{"formula": "amorphous In-Zn oxide (In:Zn = 1:1)", "case": "O atom (bonded to 2 In and 2 Zn; 3.06 Å from the defect) at an O vacancy holding two H (charge +2; as one H on metal and a hydroxyl; the missing O was bonded to 3 In and 1 Zn; nearest metals Zn at 1.8 Å, In at 2.2 Å, In at 2.3 Å, In at 2.8 Å and In at 3.0 Å)", "xc": "DFT (r2SCAN)", "remark": "not checked against measurements; a learned potential made the glass; without the cell's charged background, about 0.2 eV higher per unit of positive charge; with the core hole its sign may differ", "initial-state O 1s binding-energy shift (relative to its element's mean in the defect-free film) [eV]": 0.33, "initial-state O 1s binding-energy shift (relative to the same atom without the defect) [eV]": 0.25}